Computed values

cubic CoAl2 (Fm-3m, #225), (331) face, no spin by DFT-r2SCAN → surface energy 1.70 J/m²